DFT results

SCAN gives orthorhombic AgAuSn2 [Pnnm] (remark: doubtful: it includes the strain energy of another functional's geometry) an enthalpy of mixing ΔH_mix from the P63/mmc end members AuSn and AgSn of -16.63 meV atom⁻¹.